Computed values

r2SCAN gives monoclinic La6Ir3Te (P2_1/m) an enthalpy of formation of -0.97 eV atom⁻¹.

r2SCAN predicts that orthorhombic YZrZn10 (Pmmm) has an enthalpy of formation of -0.27 eV atom⁻¹.

r2SCAN gives tetragonal YPdPt4Al2 (I4/mmm) a mean interband ε″ (800–2500 nm) of 25.

r2SCAN gives monoclinic Hf4Mo2C3As3 (C2/c) an E_F-referenced center of mass of the occupied As 4s partial DOS of -11.68 eV, an As 4p PDOS per atom integrated over occupied states of 3.7 and an E_F-referenced center of mass of the occupied As 4p partial DOS of -3.69 eV.

r2SCAN predicts that tetragonal LaCu2ZnGa (I-4m2) has an ε′(633 nm) of -10 and an imaginary relative permittivity (2nk) at 633 nm of 16.

r2SCAN gives rhombohedral NaYbS2 (R-3m) a shear elastic modulus of 31.3 GPa, a modulus of elasticity of 77.3 GPa, a Poisson ratio (ν) of 0.23, a mass density of 4.91 g/cm^3, a bulk modulus of 47.2 GPa and an A_U of 0.45.

r2SCAN+rVV10 gives monoclinic AgPb2Cl5 (C2/c) an enthalpy of formation of -1.26 eV atom⁻¹.

r2SCAN predicts that FeAl6Ge2 (P-62m) has a Fe 3d PDOS per atom integrated over occupied states of 7.2, an E_F-referenced center of mass of the occupied Fe 3d partial DOS of -2.06 eV, an Al 3p PDOS per atom integrated over occupied states of 1.9, an E_F-referenced center of mass of the occupied Al 3p partial DOS of -4.70 eV, a Ge 4s PDOS per atom integrated over occupied states of 1.3 and an E_F-referenced center of mass of the occupied Ge 4s partial DOS of -8.72 eV.

r2SCAN predicts that trigonal ZnIrAsO6 (P-31c) has an As 4p PDOS per atom integrated over occupied states of 1.1, an E_F-referenced center of mass of the occupied As 4p partial DOS of -6.92 eV, an O 2p PDOS per atom integrated over occupied states of 4.9 and an E_F-referenced center of mass of the occupied O 2p partial DOS of -4.34 eV.

r2SCAN gives tetragonal Ca2Zn4GaSi3 (P-4m2) a ρλ product along the least favorable axis of 112 ×10⁻¹⁶ Ω m².

r2SCAN gives orthorhombic Nb6VRu5 (Cmmm) an ε′(633 nm) of 4.1 and an imaginary relative permittivity (2nk) at 633 nm of 37.

r2SCAN predicts that orthorhombic Y4Mg3Au10 (Cmce) has an Y 4d PDOS per atom integrated over occupied states of 2.3, an E_F-referenced center of mass of the occupied Y 4d partial DOS of -2.94 eV, an Au 5d PDOS per atom integrated over occupied states of 9.7 and an E_F-referenced center of mass of the occupied Au 5d partial DOS of -4.96 eV.

r2SCAN predicts that orthorhombic Ti6MoAl5 (Cmmm) has a total magnetic moment per atom of 0.13 μB/atom.

r2SCAN predicts that orthorhombic CuAgIn2 (Imm2) has an imaginary part of the interband dielectric function at 3 eV of 8.2 and an imaginary part of the interband dielectric function at 5 eV of 3.4.

r2SCAN predicts that Sr2Pd6ZnSi (C2/m) has a V_zz at the Sr nucleus of 0.44 ×10²¹ V/m², a quadrupole asymmetry parameter for strontium of 0.92, an absolute value of the nuclear quadrupole coupling constant of strontium of 3.26 MHz, a highest Sr NQR frequency of 0.504 MHz, a V_zz at the Zn nucleus of -9.49 ×10²¹ V/m² and a quadrupole asymmetry parameter for zinc of 0.26.

r2SCAN predicts that CaMgF4 (P4/nbm) has a valence-band hole effective mass within the ab plane of 12 m_0 and a m*_h,∥c of 10 m_0.